Simulation summary

K2WO4 [Fd-3m, #227] by M08-SO -> theoretical band gap 8.88 eV
Co2Ni2GeSi [P4mm, #99], lattice fixed to that of Pd2Ni2GeSi by PBEsol+DMFT -> theoretical band gap 0.00 eV
Sb3InSe2S2Te2 [Cm] by HSE06+D3(BJ) -> theoretical band gap 0.79 eV
B19 MoRh [Pmma, #51] by HSE06 -> theoretical band gap 0.00 eV [experiment: MoRh (phase not stated): band gap = 0 eV (a metal, no gap)]
Rb4Li2BiSb [Amm2, #38], -1.5% uniaxial deformation along [001] by HSE12 -> theoretical band gap 1.25 eV
La2AlSi2 [Immm, #71], lattice fixed to that of La2InSi2 by PBEsol+D3(BJ) -> theoretical band gap 0.00 eV
Cd3HgTe4 [R3m, #160], +0.75% uniaxial deformation along [1-100] by GW (G0W0 from HSE06) -> theoretical band gap 1.03 eV [experiment: Cd0.75Hg0.25Te (alloy, F-43m): optical gap = 1.15 eV (film, electrodeposited as x = 0.72, annealed at 300 C with Hg loss, optical absorption)]
KLi2F3 [I4/mmm, #139], lattice fixed to that of RbLi2F3 by DD-r2SCANH -> theoretical band gap 12.95 eV